At the optB88-vdW//rev-vdW-DF2 level, the reaction CHCHCCHC* → CHCHCCH* + C* on Mo/Si-terminated tetragonal MoSi₂(110) (remark: not checked against measurements) shows a reaction energy (each species adsorbed separately) of -0.08 eV.

According to r2SCAN, a Ge vacancy near the interface of pseudomorphic Si0.5Ge0.5 on Si(001) (2.1 Å into the Si0.5Ge0.5 from interface 1, at a site bonded to 4 Si) (remark: one site in one model; a nearby site is lower; a lower state of another sort isn't counted; not converged with the cell's size; the same calculation in HSE06 missed its lab check) has a transition level above valence band of Si0.5Ge0.5 (-1/-2) of 0.14 eV.

According to r2SCAN+rVV10, the reaction O-BEt2* + NH3 → O-BEt(NH2)* + C2H6 (co-reactant's ligand exchange; following O-H* + BEt3 → O-BEt2* + C2H6; the grafted B is bonded to one O of the surface) on α-cristobalite SiO₂(101) slab with 4.9 single Si–OH groups per square nanometer of surface (1.63 nm² cell) has a highest occupied level of the slab (before the step, relative to vacuum) of -6.78 eV, a lowest unoccupied level of the slab (before the step, relative to vacuum) of -1.40 eV and a change in the cell's outward dipole (at the transition state, from the surface before the step) of 0.50 e Å.

According to r2SCAN on r2SCAN+rVV10 geometries, a Si atom (in BrH2Si; bonded to 2 H and Br, and to 3 Cu of the surface) of reacted SiH2Br2 (split into BrH2Si (on Cu) and Br (on Cu)) on clean Cu(111) surface (coverage 1.14 per nm²) (remark: other products may be lower) has a Bader charge of Si (ground state) of 1.71 e, a Bader charge of Si (with the core hole, counting its charge) of 0.73 e and an adsorbate's gain of Bader electrons with the core hole (which overstates the charge transfer) of 1.05.

At the PBEsol level, randomly placed Ru atoms on Ir sites in Ir (Fm-3m) (12.0 per 100 lattice sites) shows a density of 21.5 g/cm³ and a volume change from the perfect crystal with as many sites (uncertain by 0.5 points or more) of -0.7 %.

According to r2SCAN+rVV10//rev-vdW-DF2, chd adsorbed on Ru(0001) precovered with 2.5 acac per nm² (1.59 nm² cell, acac: acetylacetonate, chd: 1,3-cyclohexadiene) (remark: the same calculation in rev-vdW-DF2 missed its lab check on clean surfaces) has an adsorption energy (negative if bound) of -1.56 eV.

According to RPBE//r2SCAN+rVV10, the ligand transfer F* + AlCl(CH3)2 → Cl* + AlF(CH3)2, which hands Cl to a top Pb atom (originally bonded to 7 F) on β-phase PbF₂(111) (1.35 nm² cell) (remark: not checked against measurements) has an energy of the most strongly bound state found (relative to the separated reactants) of -1.43 eV.

At the HSE06 level, a Sc atom occupying a Ga lattice site complexed with a Fe atom occupying a Ga lattice site in wurtzite GaN (charge 0, spin 5/2, about C1 symmetry) shows a net spin on all the Fe atoms of 4.12 electrons, a net spin on all the Ga atoms of 0.10 electrons, a net spin on all the N atoms of 0.75 electrons and a net spin on all the Sc atoms of 0.02 electrons.

At the r2SCAN+rVV10 level, a Si atom (bonded to 4 Br, and to N of the surface) of intact adsorbed SiBr4 on bare, unpassivated (100) TiN (coverage 0.86 per nm²) (remark: partly dissociated, with a bond stretched by over 18%; at best metastable, as a reacted form is lower) shows a bond length Si-Br of 2.67 Å, a bond length Si-N (to the surface) of 1.88 Å and a height above the adsorbate-free surface's top heavy atom of 2.3 Å.

At the r2SCAN ΔSCF level, the nearest metal to an H on metal at interstitial H (charge -1) in amorphous In-Ga-Zn oxide (In:Ga:Zn = 2:3:1) (remark: not checked against measurements; a learned potential made the glass; without the cell's charged background, about 0.2 eV higher per unit of positive charge; some sites aren't minima in HSE06; some sites include a lasting rearrangement of the glass; most sites probably have a lower form) shows a core-level In 3d binding-energy shift (relative to its element's mean in the defect-free film, mean over 11 sites where that is In) of -0.08 eV, a core-level In 3d binding-energy shift (relative to its element's mean in the defect-free film, lowest of 11 sites where that is In) of -0.54 eV, a core-level In 3d binding-energy shift (relative to its element's mean in the defect-free film, highest of 11 sites where that is In) of 0.59 eV, a core-level In 3d binding-energy shift (relative to its element's mean in the defect-free film, mean over the 5 sites where it's bonded to 4 O and 1 H) of 0.00 eV and a core-level In 3d binding-energy shift (relative to its element's mean in the defect-free film, mean over the 6 sites where it's bonded to 5 O and 1 H) of -0.15 eV.

According to rev-vdW-DF2, the band of the C-C stretch of CH bonded to two C (mixed with the bend of CH bonded to two C; bend of CH bonded to two C and two Co; the 3rd highest in wavenumber of 4 such; one mode per cell) at the reacting site after the step aniline → NHPh* + H* (aniline dissociates at a bond to H) on bare Co(0001) (0.8 nm² cell) (remark: not checked against measurements; the product may have lower forms) has an infrared intensity (per cell, field normal to the surface) of 0.0 km/mol.

At the HSE06 on r2SCAN geometries level, an In atom (with a share of the trapped electrons; neighbours O at 2.14, 2.15, 2.19 and 2.23 Å; nearest metal In at 2.87 Å; 2.23 Å from the defect) at an O vacancy (charge 0; the missing O was bonded to 3 In and 1 Zn; nearest metals In at 1.9 Å, In at 2.2 Å, Zn at 2.5 Å, In at 2.6 Å and Ga at 3.2 Å) in non-crystalline In–Ga–Zn oxide with [In]:[Ga]:[Zn] = 4:1:1 (remark: such values missed their lab check, which had only other elements; a learned potential made the glass) shows a quadrupole coupling C_Q of ¹¹⁵In of 241 MHz and a field-gradient asymmetry η of 0.73.

At the r2SCAN-D4//ωB97X-D3(BJ) level, the gas-phase reaction Ru(chd)(CO)2 + HOSiH2OSiH2OH → RuH(OSiH2OSiH2OH)(chd)(CO)2 (second reactant: a molecular model of a pair of neighbouring silanols; surface modeled: silica; chd: 1,3-cyclohexadiene) (remark: not checked against measurements; the new group bends back onto the metal, which a surface may not allow) shows a reaction enthalpy at 298 K of -75.9 kJ/mol.

At the r2SCAN level, the 12 O atoms (those within 4 Å of the defect) at an O vacancy (charge 0; the missing O was bonded to 4 In; nearest metals In at 1.7 Å, In at 2.3 Å, In at 2.6 Å, In at 2.7 Å and Ga at 2.9 Å) in amorphous InGaO_x (In/Ga = 3/1) (remark: not checked against measurements; a learned potential made the glass; it may ionize in a larger cell) shows a mean initial-state O 1s binding-energy shift (relative to the same atoms without the defect) of 0.00 eV.

According to r2SCAN, antisite N on the B sublattice complexed with a C atom occupying a B lattice site in hexagonal BN (at the measured lattice, charge -1, C1 symmetry, local vibrational mode: the only one, mainly a stretch of N-C) (remark: the structure may be metastable in r2SCAN; may lie within the host's longitudinal optical band) has an isotope shift of the harmonic wavenumber (¹³C in place of ¹²C at the defect's C) of -29.6 cm-1 and an isotope shift of the harmonic wavenumber (¹⁵N in place of ¹⁴N at an N 1.28 Å from the defect's C) of -17.0 cm-1.

According to ωB97X-D3(BJ), the product complex of the gas-phase protolysis Ta(N(CH₃)₂)5 + CH₃OH → Ta(N(CH₃)₂)4(CH₃O) + HN(CH₃)₂ (singlet) has a H-N distance (bond that the reaction forms) of 1.02 Å and a H-N Mayer bond order (bond that the reaction forms) of 0.93.

At the r2SCAN on HSE06 geometries level, a Zr atom occupying a Hf lattice site complexed with an Y atom occupying a Hf lattice site in monoclinic HfO₂ (charge +1, spin 1, about C1 symmetry, nucleus: Zr with 7 O at 2.00 to 2.27 Å, part of the defect, 3.65 Å from the atom with the most spin) shows a net spin on the atom (in its Voronoi cell) of -0.002 electrons.

According to r2SCAN, an O atom (bonded to 2 Ga and 2 Zn; 3.79 Å from the defect) at interstitial H (charge +1; as a hydroxyl; nearest metals Ga at 2.2 Å, Zn at 2.4 Å, Zn at 2.6 Å, Ga at 2.9 Å and In at 2.9 Å) in non-crystalline In–Ga–Zn oxide with [In]:[Ga]:[Zn] = 2:1:3 (remark: not checked against measurements; a learned potential made the glass; without the cell's charged background, about 0.2 eV higher per unit of positive charge; with the core hole its sign may differ) has an initial-state O 1s binding-energy shift (relative to its element's mean in the defect-free film) of 0.29 eV and an initial-state O 1s binding-energy shift (relative to the same atom without the defect) of 0.25 eV.

At the r2SCAN+rVV10 level, the band of the umbrella of CH3 bonded to N (mixed with the antisymmetric deformation of CH3 bonded to N; 7 modes per cell) at the reacting site after the step Hf(NMe2)4 → Hf(NMe2)3* + NMe2* on bare (10-10) facet of AlN (0.9 nm² cell) (remark: the product may have lower forms) shows a harmonic wavenumber (intensity-weighted mean) of 1429 cm-1 and a harmonic wavenumber with D in place of H of 1054 cm-1.

At the r2SCAN level, an O atom (bonded to 1 In and 2 Ga; 2.42 Å from the defect) at an O vacancy holding one H (charge -1; as H on metal; the missing O was bonded to 1 In and 2 Ga; nearest metals Ga at 1.7 Å, In at 1.9 Å, Ga at 2.1 Å, Ga at 3.1 Å and Ga at 3.6 Å) in amorphous InGaO_x (In/Ga = 1/5) (remark: such values missed their lab check; a learned potential made the glass; metals trap two of the electrons, and in HSE06 such forms are almost never as stable as charge +1) shows a quadrupole coupling C_Q of ¹⁷O of 6.13 MHz and a field-gradient asymmetry η of 0.35.

At the r2SCAN level, a Zn atom (bonded to 4 O; 3.42 Å from the defect) (the lower in shift of 2 such) at an O vacancy holding one H (charge -1; as H on metal; the missing O was bonded to 4 Zn; nearest metals Zn at 1.8 Å, Zn at 1.8 Å, Zn at 2.0 Å, Zn at 2.1 Å and Zn at 2.9 Å) in amorphous InZnO_x (In/Zn = 1/2) (remark: not checked against measurements; a learned potential made the glass; it may ionize in a larger cell; metals trap two of the electrons, and in HSE06 such forms are almost never as stable as charge +1; without the cell's charged background, about 0.2 eV higher per unit of positive charge; with the core hole its sign may differ) shows an initial-state Zn 1s binding-energy shift (relative to its element's mean in the defect-free film) of -0.14 eV and an initial-state Zn 1s binding-energy shift (relative to the same atom without the defect) of 0.08 eV.

According to PBEsol on HSE06 geometries, substitutional O complexed with substitutional Mg in C (Fd-3m) (charge 0, spin 1, about Cs symmetry, nucleus: Mg with 1 O at 1.73 Å and 10 C at 1.83 to 2.59 Å, part of the defect, 2.43 Å from the atom with the most spin) (remark: the ground state is unsure; the isotropic part lacks core polarization) has an isotropic ²⁵Mg hyperfine coupling a of -1.44 MHz and an axial ²⁵Mg hyperfine coupling b (A∥ = a + 2b) of -2.18 MHz.

According to r2SCAN, cleavage through a sheet of Hf on Rh sites in the (111) plane of Rh (Fm-3m) (4.0 Hf per nm² or 1 per 4 primitive cells of the plane, neutral cell, cut between atomic planes 2.19 Å apart) (remark: r2SCAN probably overstates the clean faces' magnetism) has a rigid separation energy (at a rigid opening of 2.2 Å) of 4.335 J/m² and a rigid separation energy (rigidly separated, far apart) of 4.706 J/m².

At the r2SCAN level, Li at an interstitial site in TaN (P-6m2) (remark: a structure wasn't relaxed in its final electronic state) shows a magnetic moment of Li of 0 μB, a relaxation volume of 5.7 Å³ and a shortest Li-N distance of 1.74 Å.